First-principles data

BeO (beryllia) in I4/m, biaxial ε∥ = +3%, (001) plane | r2SCAN | lowest zone-centre optic mode frequency (negative when imaginary): 260.1 cm^-1 | mean κ_lat (T = 300 K): 63.56 W m⁻¹ K⁻¹ | in-plane (⊥ c) lattice thermal conductivity at 300 K: 51.56 W m⁻¹ K⁻¹ | lattice thermal conductivity parallel to c (300 K): 87.54 W m⁻¹ K⁻¹ | lattice thermal conductivity (κxx + κyy + κzz)/3 at 300 K with one isotope per element: 63.69 W m⁻¹ K⁻¹; vs experiment: unstrained BeO (P63mc): thermal conductivity 2.1 W/(cm K), or 210 W/(m K) (ceramic, 98% BeO), thermal conductivity 272 W/(m K) (ceramic, 300 K, 2% porosity); unstrained BeO (bromellite, P63mc): thermal conductivity 370 W/(m K) (in the basal plane)
Ba2Mg2Bi2O in P63/mmc | r2SCAN | lowest zone-centre optic mode frequency (negative when imaginary): 34.08 cm^-1 | mean κ_lat (T = 300 K): 2.841 W m⁻¹ K⁻¹ | in-plane (⊥ c) lattice thermal conductivity at 300 K: 2.956 W m⁻¹ K⁻¹ | lattice thermal conductivity parallel to c (300 K): 2.612 W m⁻¹ K⁻¹ | lattice thermal conductivity (κxx + κyy + κzz)/3 at 300 K with one isotope per element: 2.855 W m⁻¹ K⁻¹
Ta2Se3 in P21/m | MACE-MPA-0 (machine-learned potential) | lowest zone-centre optic mode frequency (negative when imaginary): 63.05 cm^-1
SrCaF4 in I41/amd | r2SCAN | lowest zone-centre optic mode frequency (negative when imaginary): 119.1 cm^-1
Rb3BAs2 in C2/c, sheared by +3.6% between the [001] and [010] axes | PBEsol | lowest zone-centre optic mode frequency (negative when imaginary): 42.66 cm^-1 | mean electronic dielectric constant ε∞: 4.782 | directionally averaged long-wavelength refractive index: 2.187
NbW in Fd-3m, -2% [001] uniaxial strain | PBEsol | lowest zone-centre optic mode frequency (negative when imaginary): 171.8 cm^-1
TaSi in I41md, lattice parameters set to TaAs values | PBEsol | lowest zone-centre optic mode frequency (negative when imaginary): 99.84 cm^-1
CsNaHgS2 in I-4m2 | PBEsol | lowest zone-centre optic mode frequency (negative when imaginary): 40.27 cm^-1
ordered BiAl0.75Ga0.25O3 in P-1 | HSE06 | lowest zone-centre optic mode frequency (negative when imaginary): -65.89 cm^-1
Nb6As5P in P-62m, lattice parameters set to Mo6As5P values | r2SCAN | lowest zone-centre optic mode frequency (negative when imaginary): 142.9 cm^-1
CdO in Fm-3m, -2.25% biaxial strain in the (110) plane | r2SCAN | lowest zone-centre optic mode frequency (negative when imaginary): 248.9 cm^-1
GaAlB2N4 in Cm | PBEsol | lowest zone-centre optic mode frequency (negative when imaginary): 191.8 cm^-1 | mean electronic dielectric constant ε∞: 5.173 | directionally averaged long-wavelength refractive index: 2.275
Mn3CoSn8 in P422 | PBEsol (remark: doubtful) | lowest zone-centre optic mode frequency (negative when imaginary): 78.79 cm^-1
Al5N2P2As in R3m, -1% [1-100] uniaxial strain | r2SCAN | lowest zone-centre optic mode frequency (negative when imaginary): 60.77 cm^-1
In7PAs6 in R3m, +1% uniaxial strain along [11-20] | PBEsol | lowest zone-centre optic mode frequency (negative when imaginary): 24.53 cm^-1
beta-CoGa, +2% [001] uniaxial strain | PET-OMAD-S (machine-learned potential) | lowest zone-centre optic mode frequency (negative when imaginary): 234.4 cm^-1